Relaxed structures from a DFT study of Se on As's site at the As core of the 90° Shockley partial in GaAs (F-43m)

They can include metastable forms and reference structures, such as a clean host or a free molecule. Learned potentials proposed many of the starting structures, and made any amorphous part.

The defect in the dipole's cell (As287Ga288Se, charge +1), relaxed in r2SCAN:
576
Lattice="19.6274 -19.6999 0.0151 21.968 19.6999 -0.0305 0 0 16.0337" pbc="T T T"
As 22.622 -13.531 0.007
Ga 17.995 -12.709 0.007
As 10.974 -10.274 0.014
As 17.966 -10.251 0.007
As 24.877 -10.228 0.005
Ga 20.285 -9.432 0.008
As 20.318 -6.976 0.011
As 27.199 -6.982 0.011
Ga 15.697 -6.151 0.004
Ga 29.501 -6.19 0.027
Ga 8.6 -6.132 0.011
Ga 22.635 -6.149 0.01
As 8.51 -3.667 0.014
As 15.82 -3.691 0.004
As 22.746 -3.695 0.016
As 29.541 -3.746 0.027
Ga 3.819 -2.872 0.005
Ga 18.182 -2.876 0.01
Ga 25.061 -2.858 0.006
As 18.513 -0.43 0.01
As 25.364 -0.415 0.004
Ga 1.124 0.424 0.003
Ga 20.841 0.424 -0.001
As 28.122 2.816 0.003
As 35.441 2.821 -0.007
As 21.137 2.87 0.005
As 14.35 3.002 0
Ga 23.474 3.703 0.004
Ga 16.642 3.752 0.002
As 30.59 6.06 0.012
As 16.71 6.185 0.006
As 23.582 6.161 0.002
Ga 32.922 6.929 -0.013
Ga 19.007 6.992 -0.001
Ga 25.913 6.974 0.007
As 12.131 9.424 -0.012
As 19.026 9.438 -0.002
As 25.948 9.437 -0.003
Ga 14.431 10.215 0.018
Ga 28.276 10.248 0.001
Ga 21.325 10.264 -0.009
As 14.406 12.653 0.047
As 21.286 12.72 -0.019
As 28.251 12.718 -0.013
Ga 16.693 13.466 -0.019
Ga 23.589 13.541 -0.02
As 3.474 -0.416 0.058
Ga 7.899 0.427 0.068
Ga 30.532 3.555 0.057
Ga 31.844 -3.029 0.183
Ga 13.896 0.619 0.251
As 32.372 -0.643 0.659
Ga 11.622 0.62 1.337
As 34.685 -0.618 1.714
Ga 12.174 -6.069 1.946
As 12.233 -3.58 1.863
As 10.963 2.938 1.906
As 16.987 -16.817 1.997
Ga 19.287 -15.979 2.007
As 19.169 -13.529 2.008
As 26.042 -13.497 1.993
Ga 14.462 -12.754 2.009
Ga 21.472 -12.706 2.009
As 14.461 -10.27 2.006
As 21.437 -10.254 2.009
As 28.305 -10.25 1.996
Ga 30.616 -9.5 2.006
Ga 9.813 -9.409 2.021
Ga 16.795 -9.439 2.014
Ga 23.739 -9.424 2.012
As 30.605 -7.078 2.011
As 16.835 -6.971 2.022
As 23.766 -6.975 2.013
As 9.827 -6.912 2.011
Ga 19.172 -6.157 2.018
Ga 26.071 -6.161 2.011
As 5.029 -3.676 2.018
As 19.292 -3.697 2.029
As 26.156 -3.71 2.01
Ga 35.102 -3.028 1.983
Ga 21.629 -2.862 2.019
Ga 28.462 -2.913 2.026
Ga 14.669 -2.827 1.988
As 28.699 -0.456 1.957
As 21.912 -0.411 2.023
Ga 17.48 0.424 2.032
Ga 24.25 0.433 1.994
Ga 39.311 0.435 1.961
As 4.237 2.877 1.997
As 17.712 2.873 2.009
As 24.614 2.876 2.012
Ga 34.139 3.562 1.99
Ga 20.022 3.701 2.011
Ga 26.993 3.674 2.012
Ga 6.487 3.768 1.963
Ga 13.21 3.827 1.981
As 27.077 6.142 2.011
As 34.092 6.063 1.985
As 13.267 6.243 2.006
As 20.128 6.155 2.005
Ga 29.432 6.921 2.023
Ga 8.7 7.022 1.954
Ga 15.577 6.986 2.009
Ga 22.439 6.986 2.005
As 15.583 9.42 2.016
As 22.475 9.445 1.998
As 29.462 9.415 2.004
Ga 17.876 10.239 2.003
Ga 24.789 10.269 1.999
As 17.84 12.685 1.994
As 24.765 12.731 1.989
Ga 20.125 13.521 1.987
Ga 27.083 13.558 1.993
As 20.02 15.975 1.972
Ga 22.298 16.813 1.971
As 21.998 19.273 1.974
Ga 32.893 -6.303 2.097
Ga 7.348 -2.809 2.057
As 15.174 -0.406 2.071
Ga 4.644 0.433 2.055
As 31.688 2.75 2.106
As 32.856 -3.877 2.199
As 7.032 -0.351 2.198
Ga 30.965 0.38 2.387
As 11.758 -0.37 3.673
Ga 35.714 0.411 3.823
Ga 11.171 -2.771 3.92
As 38.103 -0.43 3.889
Ga 27.633 0.393 3.948
Ga 9.854 3.816 3.938
As 20.441 -16.821 4.011
Ga 22.727 -15.983 4.015
As 15.675 -13.545 4.007
As 22.616 -13.536 4.014
Ga 17.995 -12.717 4.01
Ga 24.905 -12.711 4.011
As 10.979 -10.272 4.02
As 17.969 -10.259 4.013
As 24.863 -10.268 4.014
Ga 27.158 -9.469 4.005
Ga 13.3 -9.4 4.003
Ga 20.287 -9.438 4.014
As 20.324 -6.981 4.017
As 27.155 -7.04 4.013
As 13.321 -6.908 3.985
Ga 29.465 -6.329 4.015
Ga 22.639 -6.15 4.016
Ga 15.677 -6.119 4.024
Ga 8.673 -6.025 4.022
As 29.449 -3.918 4.007
As 36.245 -3.768 4.001
As 22.752 -3.696 4.019
As 15.769 -3.649 4.037
As 8.695 -3.511 4.026
Ga 3.796 -2.885 4.012
Ga 18.15 -2.857 4.03
Ga 25.068 -2.872 4.013
As 3.466 -0.427 4.015
As 25.323 -0.419 4.009
Ga 1.143 0.429 3.991
Ga 20.831 0.426 4.05
As 28.135 2.824 4.036
As 14.287 2.885 3.97
As 21.141 2.874 4.018
As 35.419 2.851 3.969
As 7.572 2.996 3.989
Ga 16.588 3.691 4.009
Ga 23.477 3.71 4.013
Ga 37.753 3.697 3.963
As 16.685 6.14 4.012
As 9.843 6.242 3.952
As 23.591 6.17 4.01
Ga 32.933 6.933 3.997
Ga 12.137 7.025 4.01
Ga 18.987 6.962 4.009
Ga 25.923 6.99 4.008
As 12.129 9.447 4.014
As 19.016 9.413 4.003
As 25.968 9.459 4.002
Ga 14.443 10.19 4.029
Ga 21.315 10.249 4.002
Ga 28.301 10.287 4
As 21.28 12.705 3.992
As 28.307 12.775 3.991
Ga 16.694 13.482 4.002
Ga 23.581 13.529 3.991
As 23.468 15.986 3.979
Ga 18.86 16.817 3.962
As 18.482 -0.41 4.085
Ga 14.059 0.421 4.066
Ga 30.56 3.597 4.105
As 30.591 6.087 4.057
As 14.431 12.615 4.055
Ga 31.665 -3.053 4.199
Ga 8.055 0.612 4.263
As 31.14 -0.649 4.705
Ga 10.321 0.614 5.353
As 28.868 -0.614 5.802
As 34.819 -0.481 5.863
Ga 39.259 0.421 5.912
As 10.941 2.934 5.919
As 16.962 -16.825 6.003
Ga 19.271 -15.992 6.013
As 19.159 -13.538 6.019
As 26.042 -13.496 6.028
Ga 14.505 -12.707 6.012
Ga 21.465 -12.716 6.02
As 21.43 -10.262 6.022
As 28.308 -10.25 6.01
As 14.484 -10.238 6.004
Ga 30.611 -9.476 6.035
Ga 9.816 -9.408 6.024
Ga 16.814 -9.426 6.016
Ga 23.732 -9.435 6.017
As 16.852 -6.965 6.014
As 23.756 -6.987 6.023
As 30.604 -7.05 6.041
As 9.828 -6.914 6.025
Ga 19.186 -6.151 6.021
Ga 26.063 -6.193 6.021
Ga 12.172 -6.068 6.009
As 5.008 -3.703 6.01
As 19.31 -3.695 6.022
As 26.127 -3.748 6.025
As 12.225 -3.574 6.007
Ga 28.43 -3.017 5.996
Ga 21.65 -2.862 6.027
Ga 35.088 -2.946 5.985
Ga 7.318 -2.833 6.012
As 21.965 -0.414 6.038
Ga 4.491 0.437 6.04
Ga 24.293 0.439 6.031
As 4.233 2.888 6.007
As 17.692 2.867 6.022
As 24.612 2.884 6.023
Ga 13.232 3.733 5.98
Ga 20.014 3.693 6.02
Ga 26.974 3.694 6.012
Ga 34.234 3.682 6.014
Ga 6.497 3.769 6.02
As 34.154 6.146 5.998
As 13.255 6.176 6.001
As 20.123 6.15 6.016
As 27.073 6.157 6.017
Ga 8.705 7.016 5.973
Ga 15.56 6.957 6.016
Ga 22.437 6.978 6.014
Ga 29.418 6.963 6.034
As 15.582 9.391 6.026
As 22.471 9.437 6.008
As 29.456 9.442 6.013
Ga 17.874 10.222 6.006
Ga 24.787 10.256 6.006
As 17.847 12.667 5.994
As 24.756 12.717 5.996
Ga 20.124 13.528 5.991
Ga 27.074 13.537 5.991
As 20.017 15.986 5.971
Ga 22.298 16.824 5.978
As 21.989 19.285 5.954
Ga 32.906 -6.302 6.064
As 32.879 -3.873 6.114
Ga 14.635 -2.797 6.065
As 6.785 -0.412 6.099
Ga 17.323 0.426 6.088
As 31.909 2.815 6.11
As 14.925 -0.343 6.206
Ga 32.581 0.429 6.335
As 10.193 -0.397 7.678
Ga 35.94 0.38 7.844
Ga 10.827 -2.797 7.921
As 38.243 -0.439 7.949
Ga 9.869 3.786 7.937
As 20.433 -16.822 8.02
Ga 22.721 -15.985 8.026
As 15.679 -13.534 8.02
As 22.622 -13.531 8.025
Ga 17.998 -12.708 8.025
Ga 24.902 -12.668 8.021
As 10.981 -10.262 8.032
As 17.969 -10.248 8.025
As 24.878 -10.227 8.023
Ga 13.312 -9.425 8.013
Ga 20.289 -9.429 8.027
Ga 27.182 -9.424 8.014
As 20.326 -6.971 8.03
As 27.203 -6.979 8.027
As 13.353 -6.948 7.993
Ga 29.51 -6.193 8.042
Ga 8.6 -6.131 8.03
Ga 15.702 -6.146 8.023
Ga 22.646 -6.145 8.031
As 36.243 -3.796 7.973
As 8.51 -3.666 8.033
As 15.826 -3.687 8.023
As 22.768 -3.686 8.034
As 29.562 -3.739 8.035
Ga 3.818 -2.872 8.023
Ga 18.189 -2.872 8.033
Ga 25.094 -2.861 8.035
As 18.527 -0.426 8.035
As 25.503 -0.418 7.97
Ga 1.118 0.424 8.021
Ga 20.862 0.423 8.035
Ga 27.898 0.416 7.969
As 35.447 2.817 7.994
As 7.623 2.894 8.004
As 21.141 2.872 8.026
As 28.182 2.857 7.993
As 14.348 3.003 8.019
Ga 23.478 3.705 8.029
Ga 37.754 3.707 7.991
Ga 16.64 3.755 8.022
As 30.6 6.101 8.028
As 9.836 6.216 7.973
As 16.708 6.187 8.026
As 23.583 6.161 8.022
Ga 32.938 6.947 8.005
Ga 12.135 6.995 8.004
Ga 19.005 6.995 8.019
Ga 25.916 6.97 8.025
As 12.129 9.424 8.016
As 19.025 9.441 8.017
As 25.949 9.434 8.015
Ga 14.438 10.187 8.027
Ga 21.323 10.266 8.01
Ga 28.275 10.25 8.021
As 14.422 12.615 8.045
As 21.285 12.722 8
As 28.251 12.72 8.006
Ga 16.696 13.463 7.991
Ga 23.588 13.543 7.999
As 23.48 16.001 7.987
Ga 18.862 16.797 7.977
As 3.47 -0.416 8.076
Ga 7.898 0.428 8.088
Ga 30.587 3.616 8.067
Ga 31.883 -3.041 8.163
Ga 13.892 0.62 8.27
As 32.467 -0.65 8.559
Ga 11.618 0.62 9.359
As 34.727 -0.618 9.708
As 12.233 -3.579 9.881
As 10.961 2.939 9.925
As 16.982 -16.819 10.017
Ga 19.283 -15.98 10.026
As 19.169 -13.529 10.027
As 26.043 -13.493 10.011
Ga 14.466 -12.753 10.026
Ga 21.473 -12.704 10.027
As 14.466 -10.268 10.023
As 21.442 -10.25 10.028
As 28.304 -10.243 10.017
Ga 30.608 -9.48 10.032
Ga 9.816 -9.408 10.041
Ga 16.799 -9.437 10.032
Ga 23.745 -9.417 10.031
As 30.598 -7.053 10.046
As 16.842 -6.967 10.039
As 23.778 -6.967 10.033
As 9.829 -6.912 10.03
Ga 19.181 -6.152 10.037
Ga 12.175 -6.069 9.964
Ga 26.085 -6.148 10.032
As 5.027 -3.676 10.037
As 19.311 -3.691 10.046
As 26.187 -3.695 10.04
Ga 35.12 -3.033 9.989
Ga 21.655 -2.855 10.041
Ga 28.503 -2.903 10.048
Ga 14.669 -2.826 10.005
As 21.994 -0.409 10.03
Ga 17.479 0.428 10.048
Ga 24.376 0.419 10.016
Ga 39.284 0.43 9.975
As 4.237 2.879 10.015
As 17.712 2.877 10.027
As 24.64 2.871 10.022
Ga 34.152 3.557 10
Ga 20.023 3.705 10.029
Ga 27.016 3.655 10.038
Ga 6.487 3.771 9.982
Ga 13.209 3.828 10
As 27.089 6.13 10.023
As 34.1 6.061 9.999
As 13.267 6.244 10.027
As 20.128 6.158 10.023
Ga 29.437 6.929 10.047
Ga 8.7 7.027 9.973
Ga 15.576 6.988 10.031
Ga 22.439 6.988 10.024
As 15.581 9.421 10.04
As 22.474 9.446 10.016
As 29.463 9.42 10.023
Ga 17.873 10.244 10.021
Ga 24.789 10.268 10.016
As 17.835 12.691 10.013
As 24.763 12.731 10.007
Ga 20.121 13.525 10.005
Ga 27.082 13.559 10.012
As 20.011 15.979 9.988
Ga 22.291 16.815 9.988
As 21.98 19.274 9.989
Ga 32.909 -6.349 10.082
As 32.898 -3.942 10.15
Ga 7.346 -2.809 10.075
As 15.173 -0.405 10.087
As 28.784 -0.447 10.059
Ga 4.64 0.434 10.073
As 31.702 2.771 10.107
As 7.029 -0.351 10.217
Ga 31.063 0.384 10.225
As 11.757 -0.371 11.691
Ga 11.17 -2.771 11.937
As 38.09 -0.429 11.919
Ga 35.683 0.386 11.874
As 20.44 -16.818 12.029
Ga 22.727 -15.978 12.033
As 15.671 -13.552 12.025
As 22.621 -13.529 12.031
Ga 17.992 -12.719 12.029
Ga 24.91 -12.697 12.029
As 10.981 -10.278 12.038
As 17.97 -10.26 12.031
As 24.876 -10.251 12.033
Ga 13.3 -9.403 12.02
Ga 20.289 -9.435 12.032
Ga 27.171 -9.436 12.025
As 20.333 -6.978 12.035
As 27.181 -6.999 12.038
As 13.322 -6.91 12.002
Ga 29.48 -6.223 12.048
Ga 15.678 -6.12 12.039
Ga 22.649 -6.142 12.037
Ga 8.672 -6.025 12.04
As 36.237 -3.758 12.029
As 22.778 -3.689 12.039
As 8.694 -3.511 12.043
Ga 3.791 -2.884 12.029
Ga 18.155 -2.856 12.041
As 3.457 -0.425 12.031
As 25.433 -0.415 12.049
Ga 1.132 0.429 12.007
Ga 20.856 0.423 12.043
As 35.406 2.834 11.992
As 14.287 2.885 11.986
As 21.15 2.872 12.027
As 7.572 2.998 12.006
Ga 16.587 3.695 12.027
Ga 23.49 3.701 12.028
Ga 37.741 3.688 11.984
Ga 9.854 3.82 11.956
As 16.683 6.145 12.033
As 9.844 6.246 11.97
As 23.595 6.163 12.022
Ga 32.936 6.923 12.016
Ga 12.136 7.032 12.027
Ga 18.986 6.967 12.026
Ga 25.928 6.982 12.022
As 19.014 9.418 12.021
As 12.128 9.456 12.031
As 25.969 9.453 12.015
Ga 21.313 10.252 12.02
Ga 28.302 10.285 12.02
As 21.276 12.708 12.01
As 28.307 12.774 12.009
Ga 16.688 13.491 12.022
Ga 23.577 13.531 12.007
As 23.462 15.987 11.996
Ga 18.854 16.821 11.983
As 29.479 -3.79 12.081
As 15.772 -3.649 12.051
Ga 31.765 -3.091 12.131
Ga 25.101 -2.855 12.056
Se 32.09 -0.677 12.144
As 18.497 -0.409 12.088
Ga 14.058 0.421 12.082
As 28.143 2.819 12.067
Ga 30.541 3.585 12.113
As 30.597 6.078 12.073
Ga 14.442 10.202 12.053
As 14.423 12.628 12.079
Ga 27.804 0.357 12.181
Ga 8.055 0.613 12.28
Ga 10.321 0.615 13.37
Ga 39.252 0.418 13.938
As 10.942 2.935 13.935
As 16.958 -16.826 14.023
Ga 19.267 -15.991 14.03
As 19.16 -13.536 14.036
As 26.045 -13.491 14.044
Ga 14.491 -12.725 14.029
Ga 21.466 -12.711 14.037
As 14.476 -10.251 14.02
As 21.436 -10.256 14.038
As 28.311 -10.241 14.026
Ga 30.611 -9.456 14.047
Ga 9.815 -9.413 14.04
Ga 16.807 -9.433 14.032
Ga 23.739 -9.42 14.034
As 16.848 -6.971 14.03
As 23.773 -6.971 14.042
As 9.828 -6.917 14.041
Ga 19.183 -6.155 14.034
Ga 12.171 -6.07 14.025
Ga 26.079 -6.149 14.045
As 5.007 -3.703 14.025
As 19.307 -3.698 14.033
As 12.225 -3.576 14.022
Ga 21.646 -2.865 14.037
Ga 35.096 -2.924 14.026
Ga 7.317 -2.832 14.028
As 34.842 -0.464 13.978
As 21.957 -0.417 14.039
Ga 24.287 0.427 14.029
As 4.234 2.89 14.023
As 17.695 2.866 14.034
As 24.616 2.876 14.037
Ga 34.202 3.639 14.034
Ga 13.233 3.733 13.996
Ga 20.017 3.69 14.029
Ga 26.98 3.697 14.047
Ga 6.498 3.773 14.036
As 20.125 6.148 14.029
As 34.138 6.114 14.019
As 13.256 6.176 14.015
As 27.071 6.158 14.035
Ga 8.707 7.024 13.989
Ga 15.558 6.967 14.037
Ga 22.439 6.975 14.026
As 22.472 9.435 14.021
As 29.457 9.433 14.031
Ga 17.872 10.227 14.024
Ga 24.788 10.254 14.019
As 17.841 12.672 14.014
As 24.756 12.716 14.009
Ga 20.12 13.531 14.011
Ga 27.073 13.537 14.007
As 20.011 15.989 13.994
Ga 22.292 16.825 13.997
As 21.985 19.285 13.975
As 30.604 -7.026 14.056
Ga 32.9 -6.263 14.091
As 26.184 -3.705 14.059
Ga 14.635 -2.797 14.078
Ga 28.461 -2.795 14.076
As 29.072 -0.455 14.093
As 6.783 -0.411 14.114
Ga 4.49 0.437 14.053
Ga 17.327 0.424 14.092
As 31.861 2.76 14.116
Ga 29.42 6.95 14.054
As 15.577 9.405 14.051
As 32.875 -3.828 14.15
As 14.927 -0.344 14.218
Ga 32.509 0.376 14.359
As 10.193 -0.397 15.692
Ga 10.827 -2.796 15.936
Ga 27.722 0.359 15.905
Ga 35.961 0.393 15.925
As 20.435 -16.822 16.035
Ga 22.722 -15.984 16.041
As 15.676 -13.534 16.038
Ga 24.902 -12.668 16.037
Ga 13.305 -9.433 16.028
Ga 27.18 -9.424 16.031
As 13.349 -6.955 16.008
As 36.238 -3.795 16.008
As 38.254 -0.438 15.989
As 7.624 2.894 16.019
Ga 37.749 3.71 16.01
Ga 9.87 3.787 15.952
As 9.838 6.217 15.987
Ga 12.138 6.995 16.015
As 23.482 15.999 16.001
Ga 18.858 16.797 16.005
